{"compound": "gas-phase reaction MoCp2 + SiF(OH)(OSiH3)2 → MoH(OSiF(OSiH3)2)Cp2", "system": "second reactant: a molecular model of a silanol beside a fluoride; surface modeled: silica", "method": "ωB97X-D3(BJ)", "Mo Hirshfeld charge (first reactant) [e]": 0.36, "separation between the H and O atoms of the second reactant's reacting bond [angstrom]": 0.96, "Mayer bond order of the reacting H-O bond in the second reactant": 0.93}
{"compound": "interstitial H near the interface of amorphous HfO2 on monolayer WSe2", "system": "0.4 Å into the monolayer WSe2 from interface 2, bonded to 1 O at charge +1, bonded to 1 Hf at charge -1, Fermi level at the VBM of monolayer WSe2, against H2 molecules", "method": "HSE06+D3(BJ)", "remark": "one site in one model; its depth differs with its charge; not checked against measurements", "defect formation energy in charge state +1 [eV]": -1.59}
{"compound": "pristine surface of amorphous Al2O3", "system": "surface Al atom (bonded to 4 O, and to Cl of the adsorbate; 1.0 Å below the adsorbate-free surface's top heavy atom) beside reacted ZrCl4 (split into Cl3Zr (on Al and O) and Cl (on Al)), surface coverage 0.90 nm⁻²", "method": "r²SCAN+rVV10", "remark": "one small patch, and a learned potential made the glass; other products may be lower", "minimum bond distance r_min(Al–O) [angstrom]": 1.80, "longest Al–O bond [angstrom]": 1.91, "substrate–adsorbate bond distance d(Al–Cl) [angstrom]": 2.22}
{"compound": "complex of Mo(SiCl3)Cl3 with SiCl4 resulting from gas-phase silyl group transfer between MoCl4 and Si2Cl6", "system": "triplet state", "method": "PBE0-D3(BJ)//ωB97X-D3(BJ)", "remark": "not checked against measurements", "enthalpy change from the free reactants at 298 K [kJ/mol]": -27.9}